When V_In near the HfO$_2$/In-terminated InAs(001) interface (cation-terminated InAs(001)/HfO$_2$, lower face, interface 2, 1.0 Å inside the InAs, 2 As + 2 O site coordination) is calculated with HSE06 (remark: one site in one model; one charge is only metastable; includes a wider rearrangement of the stack; this method missed its lab check; includes rebonding), the optical (vertical) defect level for charge -2 → -3, referenced to the valence band edge of InAs is 1.09 eV, the lattice relaxation energy following the vertical -2 → -3 transition is 0.53 eV, the optical (vertical) defect level for charge -3 → -2, referenced to the valence band edge of InAs is 0.15 eV, the lattice relaxation energy following the vertical -3 → -2 transition is 0.41 eV and the ΔQ between the relaxed geometries of charge states -2 and -3 is 7.7 amu^½ Å.